Calculated properties

a rearranged form of bare C54-TiSi2(001), after adsorbing 11.5 F per nm² (1.57 nm² cell) was studied in RPBE//r2SCAN+rVV10 (remark: a rebuilt layer, which a real surface needn't reach), where its WF equals 4.83 eV and its work function change relative to the unmodified surface equals 0.53 eV.
A free-standing wire, 0.75 nm across and running along [001], of Al3Ti [I4/mmm] (D022 structure, 24 atoms per repeat, as Al18Ti6) was studied in RPBE on rescaled r2SCAN geometries (remark: this method missed its lab check on elements' work functions; partly reconstructed from the ideal cut), where its work function Φ equals 3.74 eV.
Within RPBE on rescaled r2SCAN geometries, a free-standing (001) slab, 2.86 nm thick, of Ru2Al3 [I4/mmm] (20 atomic layers, both faces Al-terminated and cut 1.26 Å above the next Ru layer) (remark: this method missed its lab check on elements' work functions) is found to have a work function Φ of 3.22 eV.
Within PBEsol on rescaled r2SCAN geometries, a free-standing 0.61 nm diameter [100] nanowire of TaN [Fm-3m] (12 atoms per repeat, as Ta6N6) (remark: this method missed its lab check on elements' work functions; partly reconstructed from the ideal cut) is found to have a work function Φ of 3.41 eV.